## Ba1 Ca2 O2 Sr1 Te2 (space group P3m1)
r2SCAN+D3(BJ) results
lowest zone-center optical phonon frequency (negative if imaginary): 47.78 1/cm
⟨ε_∞⟩: 4.301
n_avg (long-wavelength limit, mean over directions): 2.074

## Al2 Bi3 Ga1 (space group Imm2)
PET-OMat-S (machine-learned potential) results
lowest zone-center optical phonon frequency (negative if imaginary): 37.56 1/cm
κ_l,avg (300 K): 12.17 W/mK
average κ_L at room temperature (isotopically pure): 12.19 W/mK